DFT results

| crystal | symmetry | system | method | remark | result | measured |
|---|---|---|---|---|---|---|
| ZrScTi2Ni8In4 | I4/mmm | on the lattice of ZrScTi2Ni8Al4 | r²SCAN | - | density of states within about 0.4 eV of the Fermi energy 0.630 states/eV per atom | - |
| MgZrCoIn | F-43m | - | PBEsol+DMFT | - | largest persistent d-electron local moment in the paramagnet 0.045 μ_B; maximum equal-time d-shell moment 1.437 μ_B | - |
| BaSe2Te | P-421m | - | MACE-MPA-0 (machine-learned potential) | - | bulk modulus B 28 GPa | - |
| Hg5Se4Te | R3m | +3% biaxial strain in the (0001) plane, other dimensions held | PET-MAD-S 1.6 (machine-learned potential) | - | strain energy 16.41 meV/atom; average in-plane stress (tensile positive) 2.652 GPa | - |
| Cs2SnPbSe6 | P1 | biaxially strained by +2% in the (001) plane | r²SCAN | - | average volume per atom 37.4 Å³/atom | - |
| Sn2SiC | R3m | - | PET-OMAD-S (machine-learned potential) | - | formation energy per atom 0.42 eV/atom | - |
| NaBaCoH6 | F-43m | - | HSE06 | - | theoretical lowest direct band-gap energy E_dir 4.429 eV | - |
| MnFe8Co3Pd4 | P4mm | - | optB88-vdW | - | theoretical Eg 0.00 eV | - |
| CdGePBi | I212121 | - | PET-OMat-S (machine-learned potential) | - | GH 15.60 GPa; modulus of elasticity (Hill average) 41.73 GPa; ν_VRH 0.337; longitudinal wave velocity of the polycrystalline aggregate 3.236 km/s; vt (polycrystal) 1.603 km/s; Debye temperature from elastic wave velocities 174.2 K | - |
| Co2PtCu2 | R-3m | lattice fixed to that of Co2NiCu2 | PBEsol | - | average nearest-neighbor distance ⟨dNN⟩ 2.435 Å; average of the 12 shortest interatomic distances from the Pt site 2.520 Å | - |
| Pb3CdSe4 | P4/mmm | - | r²SCAN-L | - | formation energy per atom -0.64 eV/atom | - |
| In2Al5Sb6As | R3m | - | PBEsol | - | average volume per atom 29.8 Å³/atom | - |
| ordered In0.5Ga0.5BAs2 | P1 | biaxially strained by -0.75% in the (001) plane | GW (G0W0@HSE06) | - | theoretical lowest direct band-gap energy E_dir 0.907 eV | - |
| AgInSeTe | R3m | biaxially strained by -2.4% in the (0001) plane | HSE06 | - | theoretical Eg 0.00 eV | - |
| Sb | P4/mmm | - | MS1 | doubtful | optical constant n at 589 nm 0.426 | Sb (rhombohedral, R-3m): refractive index 3.04 (at 589 nm) |
| Li2Al2SiS6 | Cc | lattice fixed to that of Li2Ga2SiS6 | PBEsol | - | average electron effective mass 0.41 m_e | - |